Computed values

ZrNb5 (P2/m) by GGA-PBE → density of electronic states g(E) within roughly 0.2 eV on either side of the Fermi level 1.508 states/eV per atom
MgAgAs-type LuAuSn by r²SCAN (remark: doubtful: so small a gap may close between the k-points) → calculated VBM–CBM gap 0.1 eV
monoclinic CoNi2Cu (No. 10), -2.4% (010) biaxial strain by GGA-PBEsol (remark: doubtful) → (010) out-of-plane strain 1.903 %
InGaAl4As6 (C222), +2.4% biaxial strain in the (001) plane by r²SCAN → hole effective mass (harmonic mean over directions) 0.204 mₑ, strain energy 9.012 meV atom⁻¹, ⟨σ_∥⟩ (tension positive) 2.494 GPa
monoclinic Ta2Nb2AsP3 (No. 5), under uniaxial strain of -2% in the [100] direction by GGA-PBE → strain energy 7.923 meV atom⁻¹, tension-positive uniaxial stress -7.717 GPa
trigonal InGa2Sb3 (No. 156) by GGA-PBEsol → single-crystal elastic constant C44 22.33 GPa, Poisson's ratio (Hill) 0.286, Vickers hardness (empirical model) 3.586 GPa, longitudinal sound velocity v_l (polycrystalline) 3.759 km s⁻¹, aggregate shear-wave velocity V_S 2.059 km s⁻¹, Debye temperature Θ_D from the average sound velocity 218.5 K
monoclinic CdAuP3 (No. 12), biaxially strained by -3% in the (010) plane, cell otherwise fixed by GGA-PBEsol → total DOS at the Fermi energy 0.230 states/eV per atom, strain energy 18.66 meV atom⁻¹, ⟨σ_∥⟩ (tension positive) -5.306 GPa
nitratine (nitrate of soda) (No. 167), pressure: 8 GPa by PBEsol+D3(BJ) (remark: doubtful) → electron effective mass 2.74 mₑ